Task: estimate the r2SCAN ΔSCF on r2SCAN+rVV10 geometries result for a Zn atom (in C2H5Zn; bonded to C, and to 3 O of the surface) of the adsorbed product of the step O-H* + ZnEt2 → O-ZnEt* + C2H6 on hydroxylated hexagonal La₂O₃(0001) with a surface OH concentration of 10.0 × 10¹⁴ cm⁻² (at a coverage of 0.83/nm²) (remark: its lab check passed, but had no case like this; one of several forms of this termination; the surface is metastable, as it has a lower form; its calibration, in a metal, may not carry over; the product may have lower forms; a little less sure, as it converged slowly).
Answer: Zn 2p3/2 core ionization energy (relative to the vacuum level of the surface with no adsorbate, calibrated using one experimental peak) 1024.91 eV

Q: What does r2SCAN molecular dynamics give for one impact of a neutral 25 eV Ar atom on Si(111):H (one H per top Si atom) after exchange of 7.8 H per nm² for F (perpendicular incidence, path 1.72 Å from F lying 1.6 Å above the top and 1.72 Å from Si lying at the top itself, slab temperature 0 K, depths referenced to the highest host atom, positive downward) (remark: one trajectory, not a mean)?
A: The kinetic energy carried by the projectile 1.2 fs into the trajectory is 25.02 eV, the kinetic energy carried by the projectile 7.1 fs into the trajectory is 24.93 eV, the kinetic energy carried by the projectile 13 fs into the trajectory is 24.24 eV, the kinetic energy carried by the projectile 19.1 fs into the trajectory is 22.25 eV, the kinetic energy carried by the projectile 25.5 fs into the trajectory is 20.02 eV and the kinetic energy carried by the projectile 32.4 fs into the trajectory is 15.55 eV.

Task: estimate the HSE06 result for Mo interstitial migration in wurtzite BeO (path: the lowest for long-range travel within one plane, charge +2) (remark: not checked against measurements).
Answer: migration barrier 1.77 eV and migration volume ΔV_m = ∂E_m/∂P -0.9 Å3

Task: estimate the r2SCAN+rVV10 result for the point defect Clᵢ in cristobalite-like GeSe₂ (I4̄2d) (remark: this charge state isn't settled).
Answer: chlorine Bader net charge at a total defect charge of -3 -0.65 e

Task: estimate the PW6B95-D3(BJ)//ωB97X-D3(BJ) result for the gas-phase protolysis NbH3Cp2 + HI → NbH3CpI + CpH (remark: the same calculation in ωB97M-V missed its lab check on transition metals' reaction enthalpies).
Answer: H(products) − H(reactants) at 298 K 94.8 kJ mol⁻¹

Task: estimate the r2SCAN+rVV10 result for one O atom on free-standing monolayer h-BN with a four-atom hole (one N and its three neighbours) whose 6 rim atoms are replaced by O (at the penetration transition state) (remark: the top is that of leaving the landing site, not of the opening itself; changing places with one of the sheet's atoms may be far easier).
Answer: guest–midplane distance 1.23 Å, Bader effective charge of O -0.05 e, O magnetic moment integrated in the PAW sphere 1.54 μB, shortest distance from the guest O to the sheet's O 2.65 Å, nearest-neighbour O(guest)–B(sheet) separation 2.95 Å and maximum displacement magnitude u_max among sheet atoms 0.05 Å

Task: estimate the HSE06 result for interstitial O in a non-crystalline In-Ga-Zn mixed oxide (In:Ga:Zn = 2:1:3 by moles of metal) (averaged across sites) (remark: a learned potential made the glass; not checked against measurements; it may sooner change its charge at most sites; a lower hop is often missed).
Answer: lowest single-hop barrier (charge 0, the O-O bond passes to another pair of O) 1.53 eV

Q: What does HSE06 (partly with r2SCAN force constants) + T-matrix and Boltzmann transport give for the O vacancy in ZnInGaO₄ (R3m) (ordered model, O site with 1 Ga and 3 In neighbors, q = +2, defect density 1e20 cm⁻³, without phonon-carrier scattering) (remark: the same calculation in r2SCAN missed its lab check on dopants that give free carriers; the defect's scattering is probably a little low; the real, disordered material conducts heat much less well; a lower structure may have been missed; this charge state may not be the stable one)?
A: The average rate of phonon scattering by defects at 0.5 THz is 0.026 ns⁻¹, the average rate of phonon scattering by defects at 1 THz is 0.43 ns⁻¹ and the average rate of phonon scattering by defects at 1.5 THz is 2.2 ns⁻¹.

Task: estimate the r2SCAN result for an O atom (bonded to 3 In; 2.74 Å from the defect) at an O vacancy holding two H (charge +2; as one H on metal and a hydroxyl; the missing O was bonded to 2 In and 1 Ga; nearest metals Ga at 1.8 Å, In at 2.0 Å, In at 2.3 Å, In at 3.2 Å and In at 3.5 Å) in In-Ga-Zn oxide (amorphous, 10:1:1 metal atomic ratio) (remark: such values missed their lab check; a learned potential made the glass).
Answer: ¹⁷O quadrupole coupling constant (C_Q) 4.27 MHz and electric field gradient asymmetry parameter 0.49

Q: What does optB88-vdW//rev-vdW-DF2 give for the reaction SiH3N(CH3)2* → N(CH3)2* + SiH3* on Ni/Si-terminated NiSi(111) precovered with 1.9 dmap per nm² (1.54 nm² cell, dmap: 1-dimethylamino-2-propoxide) (remark: the same calculation in rev-vdW-DF2 missed its lab check on clean surfaces' barriers; the layer has a lower arrangement that the search missed; any barrier to entering the layer is left out)?
A: The transition-state energy referenced to the vapor-phase reactant is -0.70 eV.

Q: What does r2SCAN+rVV10 give for Hf on Mo's site beside an adatom of H in free-standing monolayer 2H-MoTe2 (remark: the same atoms are lower as another defect; a lower bound, as the guest's own compounds aren't counted; not checked against measurements)?
A: The defect formation energy (DFE) at q = 0, Mo-rich, with Hf relative to hcp Hf and H relative to H₂ gas is -0.30 eV and the defect formation energy (DFE) at q = 0, Te-rich, with Hf relative to hcp Hf and H relative to H₂ gas is -0.96 eV.

Task: estimate the harmonic transition-state theory on r2SCAN+rVV10//rev-vdW-DF2 result for the reaction Ti(CH3CH(CH2)CH3)CpCl2* → TiCpCl2* + CH3CH(CH2)CH3* on Al-terminated Al3Ti(110) (remark: the same calculation in rev-vdW-DF2 missed its lab check on barriers; an adsorbate's ring lies on the surface, and has nearly left its metal; may include the slab's own magnetism; the saddle is mainly another motion than the bond's breaking).
Answer: log10 of the forward rate constant in s⁻¹ at 200 °C 6.6, log10 of the forward rate constant in s⁻¹ at 300 °C 7.8 and log10 of the forward rate constant in s⁻¹ at 400 °C 8.6

Q: What does rev-vdW-DF2 give for adsorbed CH₃CHI on Ru(0001) with preadsorbed O at 9.8 atoms/nm² (simulation cell of 1.02 nm² in the surface plane)?
A: The d(C_ads–Ru_surf), shortest is 2.13 Å, the d(I_ads–Ru_surf), shortest is 2.74 Å, the C–H bond length in the adsorbate is 1.10 Å, the r(C–C) within the adsorbate is 1.51 Å and the C–I bond length in the adsorbate is 2.28 Å.

Task: estimate the PBE0-D3(BJ)//ωB97X-D3(BJ) result for the protolysis MoO₂F₂ + CH₃CH(CH₃)OH → MoO₂(CH₃CH(CH₃)O)F + HF (gas phase) (remark: the same calculation in ωB97M-V missed its lab check on activation energies).
Answer: singlet TS enthalpy relative to isolated reactants (T = 298 K) -3.2 kJ mol⁻¹

Q: What does RPBE give for an N dangling bond (backed by two Si) near the interface of Si₃N₄ on the polar faces of GaN (3.3 Å into the amorphous Si3N4 from interface 2, the N face, (000-1), of GaN against Si3N4, total charge 0, reaction: N• + H2 → N-H + H) (remark: one path at one site in one model; not checked against measurements)?
A: The ΔE(∞), reactants and products each at infinite separation is 0.62 eV.

Q: What does r2SCAN give for an O atom (bonded to 4 Zn; 3.76 Å from the defect) at an O vacancy holding one H (charge +1; as H on metal; the missing O was bonded to 1 Ga and 2 Zn; nearest metals Ga at 1.8 Å, Zn at 1.9 Å, Zn at 2.4 Å, Zn at 3.3 Å and Zn at 3.4 Å) in amorphous gallium zinc oxide with an atomic Ga:Zn ratio of 1:2 (remark: not checked against measurements; a learned potential made the glass; without the cell's charged background, about 0.2 eV higher per unit of positive charge; with the core hole its sign may differ)?
A: The initial-state O 1s core-level binding energy shift relative to the O average in the defect-free film is -0.35 eV and the O 1s binding energy shift without final-state effects, relative to the same atom in the absence of the defect is 0.07 eV.